Calculations on the reaction Mo((CH3)3CN)2(N(CH3)2)2* → Mo(CH3C(CH2)(CH3)N)((CH3)3CN)(N(CH3)2)2* + H* on Mo(321) precovered with 3.0 N(CH3)2 per nm² (1.67 nm² cell) with r2SCAN+rVV10//rev-vdW-DF2 (remark: the same calculation in rev-vdW-DF2 missed its lab check on clean surfaces' barriers; any barrier to entering the layer is left out; the top lies below the separated reactants or products) yield a saddle-point energy with respect to the gaseous reactant of -0.79 eV.